DFT results

Task: estimate the DFT-r2SCAN result for ordered Si0.5Ge2.5N4 (Pm) (-0.8% equibiaxial strain in (001)).
Answer: cell volume per atom 11.9 Å³ per atom

Q: What does DFT-PBE give for Pt5RuGe2Si (Pm) (+2% equibiaxial strain in (100))?
A: The cell volume per atom is 15.6 Å³ per atom.